crystal, symmetry, theory, result, experiment
Mn3Ni2Be20Al5, R3m, r2SCAN, ρ_calc 3.48 g cm⁻³; energy above the lowest-energy combination of other phases 45 meV per atom; crystal binding energy relative to isolated atoms 3.97 eV atom⁻¹; total DOS at the Fermi energy 0.25 per eV per atom, -
orthorhombic CaCl2, Pnnm, r2SCAN, ρ_calc 2.19 g cm⁻³; energy above the lowest-energy combination of other phases -252 meV per atom; crystal binding energy relative to isolated atoms 4.30 eV atom⁻¹, "density = 2.15 g/cm³ (given as specific gravity), cohesive energy = 4.23 eV per atom"
YZn3GaBi4, P-3, r2SCAN+rVV10, ρ_calc 8.50 g cm⁻³; energy above the lowest-energy combination of other phases 61 meV per atom; crystal binding energy relative to isolated atoms 2.74 eV atom⁻¹; total DOS at the Fermi energy 0.18 per eV per atom, -
InSiPS2, P2, r2SCAN+rVV10, ρ_calc 3.35 g cm⁻³; energy above the lowest-energy combination of other phases 23 meV per atom; crystal binding energy relative to isolated atoms 4.00 eV atom⁻¹, -